Formula  System  Method  Remark  Result
slab model of the monoclinic Hf₀.₅Zr₀.₅O₂ (001) surface (P21/c, free-standing, 6 cation layers)  Hf and Zr in alternate planes, 2×1 cell, bare, doped with 2 Sc for Hf and 1 O vacancy per 53 Å² cell, dopants in the middle layers  one-shot HSE06 on r2SCAN+rVV10 orbitals and geometries  not checked against measurements; the k-mesh can miss a band edge  IP (face with the higher vacuum level prior to doping) 8.28 eV; ionisation energy at the face with the lower vacuum level before doping 8.11 eV; electron affinity on the side that had the higher vacuum level in the undoped film 3.39 eV; E_A at the face with the lower vacuum level prior to doping 3.21 eV; calculated band gap (counting any surface states) 4.9 eV
freestanding anatase (I41/amd) TiO₂ (101) slab with 6 cation layers  2×1 cell, bare, 1 Ta on Ti sites and 1 N on O sites per 39 Å² cell, dopants in the middle layers  r2SCAN+rVV10  not checked against measurements; the k-mesh can miss a band edge  VBM depth below the mean vacuum level of the two faces 7.33 eV; EA (average of both surfaces) 5.08 eV; calculated band gap (counting any surface states) 2.3 eV
a free-standing (-101) film of 8 cation layers cut from monoclinic (P21/c) ZrO2  with 3 NH3 taken up on each face per 35 Å² cell  one-shot HSE06 on r2SCAN+rVV10 orbitals and geometries  this method missed its lab check; sensitive to the arrangement of H; the k-mesh can miss a band edge  ionisation potential from the bulk valence band maximum averaged over the two faces 5.08 eV
freestanding HfO₂ membrane with (101) faces and 8 cation layers, derived from the polar oIII polymorph (Pca2_1)  polar axis: c, biaxial strain: -1.5%, adsorbates: none  HSE06 on r2SCAN+rVV10 geometries  not checked against measurements; it may have no barrier to the lower form; only metastable; the k-mesh can miss a band edge  ionization potential of the positively poled surface 4.51 eV; ionization potential (IP) of the negative polar face 7.53 eV; E_ea (positively polarised face) 1.44 eV; electron affinity of the negative polar surface 4.46 eV; calculated band gap (counting any surface states) 3.1 eV
slab model of the monoclinic ZrO₂ (1̄11) surface (P21/c, free-standing, 6 cation layers)  bare, 1 Ce_Zr per 44 Å² cell, dopants in the second cation layer  r2SCAN+rVV10  not checked against measurements; the k-mesh can miss a band edge  ionization energy (IE) on the side nearer the dopant atoms 6.83 eV; energy from the valence band maximum to the vacuum level at the far face 6.85 eV; electron affinity E_ea of the film face nearer the dopant atoms 4.80 eV; E_EA at the face opposite the dopant side 4.81 eV; calculated band gap (counting any surface states) 2.0 eV
slab model of the monoclinic ZrO₂ (1̄11) surface (P21/c, free-standing, 6 cation layers)  no adsorbates, 1 Y substituting for Zr and 1 H_i per 44 Å² supercell, dopants in the outermost cation plane  one-shot HSE06 on r2SCAN+rVV10 orbitals and geometries  not checked against measurements; the k-mesh can miss a band edge  ionization energy (IE) on the side nearer the dopant atoms 6.75 eV; energy from the valence band maximum to the vacuum level at the far face 7.59 eV; electron affinity E_ea of the film face nearer the dopant atoms 1.68 eV; E_EA at the face opposite the dopant side 2.52 eV; calculated band gap (counting any surface states) 5.1 eV
free-standing rs-MgO(100) (bulk space group Fm-3m, thickness of 7 cation layers)  3×3 cell, bare, 1 Ba_Mg per 79 Å² cell, dopants in the second cation layer  one-shot HSE06 on r2SCAN+rVV10 orbitals and geometries  not checked against measurements; the k-mesh can miss a band edge  ionization energy (IE) on the side nearer the dopant atoms 5.84 eV; energy from the valence band maximum to the vacuum level at the far face 6.01 eV; electron affinity E_ea of the film face nearer the dopant atoms 1.30 eV; E_EA at the face opposite the dopant side 1.48 eV; calculated band gap (counting any surface states) 4.5 eV
slab model of the monoclinic ZrO₂ (001) surface (P21/c, free-standing, 6 cation layers)  (2×1) slab cell, clean, 2 Dy-for-Zr substitution and 1 V_O per 54 Å² surface unit cell, dopants at the slab centre  r2SCAN+rVV10  not checked against measurements; includes the doped film's leaving its phase; the k-mesh can miss a band edge; 4f levels left out  ionization energy (IE) on the side with the higher vacuum energy 8.08 eV; ionisation potential referenced to the lower of the two faces' vacuum levels 8.05 eV; χ (face with higher E_vac) 3.86 eV; electron affinity E_ea of the termination with the lower vacuum energy 3.83 eV; calculated band gap (counting any surface states) 4.2 eV
2-cation-layer free-standing (001) slab of α-PbO₂-structured SnO₂ (Pbcn)  indices in the a, b, c = 4.7, 5.7, 5.2 Å setting, adsorbate-free  HSE06 on r2SCAN+rVV10 geometries  not checked against measurements; the film left that phase as it relaxed, and what it became depends on the search; the k-mesh can miss a band edge  VBM depth below the mean vacuum level of the two faces 8.46 eV; EA (average of both surfaces) 5.97 eV; calculated band gap (counting any surface states) 2.5 eV
freestanding Al₂O₃ thin film with (001) surfaces and 5 cation layers derived from the bulk θ structure (C2/m)  indices in the a, b, c = 11.8, 2.9, 5.6 Å setting, adsorbate-free  r2SCAN+rVV10  not checked against measurements; the k-mesh can miss a band edge  ionization energy (IE) on the side with the higher vacuum energy 8.61 eV; χ (face with higher E_vac) 4.96 eV; calculated band gap (counting any surface states) 3.7 eV
a free-standing (-111) film of 6 cation layers cut from monoclinic (P21/c) Hf0.5Zr0.5O2  Hf and Zr in alternate planes, 2×1 cell, bare, doped with 2 La for Hf and 1 O vacancy per 88 Å² cell, dopants in the middle layers  r2SCAN+rVV10  not checked against measurements; the k-mesh can miss a band edge  ionization energy (IE) on the side with the higher vacuum energy 6.89 eV; ionisation potential referenced to the lower of the two faces' vacuum levels 6.56 eV; χ (face with higher E_vac) 3.09 eV; electron affinity E_ea of the termination with the lower vacuum energy 2.76 eV; calculated band gap (counting any surface states) 3.8 eV
freestanding (101)-oriented tetragonal ZrO₂ (P42/nmc) thin film with a thickness of 6 cation layers  indexed using lattice parameters 3.6, 3.6 and 5.2 Å, nothing adsorbed, 1 Ca-for-Zr substitution(s) with 1 O vacancy per 45 Å² cell, dopants at the film center  r2SCAN+rVV10  not checked against measurements; the doped film is only metastable; the k-mesh can miss a band edge  ionization energy (IE) on the side with the higher vacuum energy 7.15 eV; ionisation potential referenced to the lower of the two faces' vacuum levels 6.87 eV; χ (face with higher E_vac) 2.91 eV; electron affinity E_ea of the termination with the lower vacuum energy 2.63 eV; calculated band gap (counting any surface states) 4.2 eV
4-cation-layer free-standing (110) slab of α-PbO₂-structured TiO₂ (Pbcn)  Miller indices referred to a 4.5 × 5.5 × 4.9 Å cell, 2 HF adsorbed per 35 Å² surface cell on each side  one-shot HSE06 on r2SCAN+rVV10 orbitals and geometries  not checked against measurements; sensitive to the arrangement of H; the k-mesh can miss a band edge  VBM depth below the mean vacuum level of the two faces 8.89 eV
freestanding (101)-oriented tetragonal HfO₂ (P42/nmc) thin film with a thickness of 6 cation layers  indexed on a 3.6 × 3.6 × 5.2 Å cell, with 2 H2O taken up on each face, doped with 1 La for Hf and 1 interstitial H per 45 Å² cell, dopants in the second cation layer at the face with the lower vacuum level before doping  one-shot HSE06 on r2SCAN+rVV10 orbitals and geometries  not checked against measurements; the doped film is only metastable; sensitive to the arrangement of H; the k-mesh can miss a band edge  IP (face with the higher vacuum level prior to doping) 7.72 eV; ionisation energy at the face with the lower vacuum level before doping 6.78 eV; electron affinity on the side that had the higher vacuum level in the undoped film 2.06 eV; E_A at the face with the lower vacuum level prior to doping 1.12 eV; calculated band gap (counting any surface states) 5.7 eV
freestanding ZrO₂ membrane with (100) faces and 6 cation layers, derived from the polar oIII polymorph (Pca2_1)  polar axis: c, supercell: 1×2 (51 Å²), surfaces: bare, defects per supercell: 1 Zn_Zr + 1 V_O, dopant position: second cation layer  r2SCAN+rVV10  not checked against measurements; the k-mesh can miss a band edge  ionization energy (IE) on the side nearer the dopant atoms 7.79 eV; energy from the valence band maximum to the vacuum level at the far face 7.59 eV; electron affinity E_ea of the film face nearer the dopant atoms 3.79 eV; E_EA at the face opposite the dopant side 3.59 eV; calculated band gap (counting any surface states) 4.0 eV
a free-standing (-111) film of 6 cation layers cut from monoclinic (P21/c) Hf0.5Zr0.5O2  Hf and Zr in alternate planes, bare, doped with 1 Be for Hf and 1 O vacancy per 44 Å² cell, dopants in the outermost cation layer  one-shot HSE06 on r2SCAN+rVV10 orbitals and geometries  not checked against measurements; the k-mesh can miss a band edge  ionization energy (IE) on the side nearer the dopant atoms 7.79 eV; energy from the valence band maximum to the vacuum level at the far face 7.54 eV; electron affinity E_ea of the film face nearer the dopant atoms 2.69 eV; E_EA at the face opposite the dopant side 2.44 eV; calculated band gap (counting any surface states) 5.1 eV